Calculated properties

cubic AlIr [Pm-3m], Os_Ir by r²SCAN (remark: not checked against measurements; the ideal crystal is unstable in this method) => solution energy of Os relative to bulk Os and bulk Ir 0.36 eV
AsGa, As_Ga–H_i center, total magnetic moment 1 μB for q = 0 and 0 μB for q = -1 by DD-r²SCAN (remark: one charge is never the lowest (negative U); such values missed their lab check) => reorganisation energy λ for q = 0, starting at the q = -1 equilibrium geometry 0.10 eV, Huang–Rhys factor on the q = 0 potential energy surface, starting from the q = -1 structure 4.8, effective vibrational energy ħΩ of the charge 0 state along the 0/-1 configuration coordinate 20 meV, reorganisation energy λ for q = -1, starting at the q = 0 equilibrium geometry 0.11 eV, Huang–Rhys factor on the q = -1 potential energy surface, starting from the q = 0 structure 4.8, effective vibrational energy ħΩ of the charge -1 state along the 0/-1 configuration coordinate 21 meV
monoclinic O2Zr [P2_1/c], Y_Zr–F_i center, most stable geometry for each charge state by HSE (remark: not checked against measurements) => lowest principal value of the force dipole tensor at defect charge q = -2, Fermi level at the top of the valence band (positive when it dilates the crystal) 6.8 eV, intermediate principal component of the defect elastic dipole in charge state -2, Fermi energy at the valence-band maximum, positive for a defect that expands the host 9.8 eV, largest eigenvalue of the defect force-dipole tensor at charge -2, with the Fermi level at the valence band edge (positive when the defect expands the lattice) 16.0 eV
alpha-quartz O2Si, Sn_Si–Na_i center, charge +1, atom: Sn with 4 O at 1.91 to 1.94 Å, part of the defect by HSE06 ΔSCF on r²SCAN geometries (remark: such values missed their lab check, which had only other elements) => Sn 3d core-level binding energy shift relative to substitutional Sn on the Si site in charge state 0 0.95 eV
Zn-O cleavage step in wet etching of In, Ga, Zn or Sn oxide (e.g. IGZO or ITO) with aqueous HCl (cluster model Zn(OH)(H2O)2-OGa(OH)2(H2O)), reactants plus 3 explicit H2O, preformed etchant complex conc. 1 M, incoming group attaches to the metal first by PBE0-D3(BJ)/SMD//B3LYP-D4 (remark: this method missed its lab check; includes the metal's uptake of water; the metal may hold too few waters; forms with a further bridge, which can be much lower, were left out) => activation free energy from the separated reactants to the first transition state (Zn–Cl bond formation) at 25 °C -43.8 kJ mol⁻¹
titanium-doped tetragonal-phase Hf0.5Zr0.5O2 (P42/nmc), doping level 12.5% of cation sites, -2% biaxial strain relative to the polar phase's (111) plane, lowest-energy orientation for this phase, one Hf14Zr14Ti4O64 SQS cell by r²SCAN+rVV10 (remark: the tetragonal cell is distorted, and is tetragonal only on average) => average effective coordination number of Ti 4.8, mean interatomic distance from Ti to its bonded neighbors 1.914 Å, average effective coordination number of Hf 6.4, mean interatomic distance from Hf to its bonded neighbors 2.115 Å, average effective coordination number of Zr 6.6, mean interatomic distance from Zr to its bonded neighbors 2.138 Å
adsorbate-free Ti(0001), Cl atom (bonded to 3 Ti of the surface) of the adsorbed product of the step WCl5 → WCl4* + Cl*, adsorption density 0.84 nm⁻² by r²SCAN ΔSCF on r²SCAN+rVV10 geometries (remark: not checked against measurements; the product may have lower forms) => Cl 2p3/2 binding energy shift relative to Cl bonded to H in gas-phase HCl (work function of the adsorbate-free surface added) -3.15 eV, Cl 2p3/2 BE shift, initial-state part (adsorbate-free surface WF added, reference: Cl bonded to H in gas-phase HCl) 0.99 eV, Cl 2p3/2 BE shift due to final-state effects, referenced to Cl bound to H in HCl vapor (WF of the adsorbate-free surface added to the BE) -4.14 eV
diamond cubic Si [Fd-3m], Au on Si's site next to In on Si's site, charge 0, spin 1, about C3v symmetry, nucleus: Si with 4 Si at 2.35 to 2.36 Å, 5.93 Å from the atom with the most spin, mean of 6 alike by PBEsol on HSE06 geometries (remark: the ground state is unsure; the isotropic part lacks core polarization) => Fermi-contact hyperfine coupling a for silicon-29 -7.61 MHz, anisotropic ²⁹Si hyperfine constant b (A∥ = a + 2b) -1.88 MHz
amorphous In-Ga oxide (In:Ga = 2:1), O atom (bonded to 1 In and 2 Ga; 2.67 Å from the defect) at interstitial H (charge -1; as H on metal; nearest metals Ga at 1.7 Å, In at 2.2 Å, In at 2.8 Å, Ga at 2.9 Å and Ga at 3.1 Å) by LAK on r²SCAN geometries (remark: such values missed their lab check; a learned potential made the glass; the structure isn't a minimum in HSE06; usually not the lowest form at this charge) => oxygen-17 quadrupolar coupling C_Q 3.97 MHz
aqueous H2O2 oxidation, with HF participating, of the Ge–Si bond in a cluster mimicking SiGe (GeH(SiH3)(OH)-SiH3), nonconcerted oxidation, 3 additional explicit H₂O, 1 M preformed etchant complex by ωB97M-V/SMD//B3LYP-D4 (remark: this method missed its lab check; ωB97M-V's barriers for Ge and SiGe are far above those from measured etch rates) => Gibbs free energy barrier at 25 °C (largest rise from the reactants or any preceding minimum) 76.5 kJ mol⁻¹, log10(k_Eyring/s⁻¹) per bond at 25 °C with 1 mol/L pre-associated etchant -0.6
bare monoclinic HfO2(-111), surface O atom (bonded to H and 2 Hf; donating an H bond to S; 0.1 Å above the adsorbate-free surface's top heavy atom) beside reacted MeSH (split into CH3S (on Hf) and H (on O)), coverage 0.76 per nm² by r²SCAN on r²SCAN+rVV10 geometries (remark: other products may be lower) => net Bader charge of the oxygen atom in the ground state -1.32 e, Q_Bader of O (final state, incl. core-hole charge) -0.88 e
LaCl3(10-10) slab, ligand transfer Cl* + Sn(acac)2 → acac* + SnCl(acac), which hands acac to a top La atom (originally bonded to 8 Cl), in-plane supercell area: 1.96 nm2 by ωB97M-V//r²SCAN+rVV10 (remark: not checked against measurements) => binding energy of the reactant on the surface before reaction (negative if bound) -1.39 eV, ΔE_rxn (separated reactants → separated products) -0.77 eV, energy of the adsorbed product state with respect to the separated reactants -1.64 eV, energy to desorb the gaseous product 0.87 eV